Calculated properties

| compound | space group | functional | average first-shell bond length around the Y site [Å] |
|---|---|---|---|
| Y2AgP2O | C2/m | r²SCAN | 2.269 |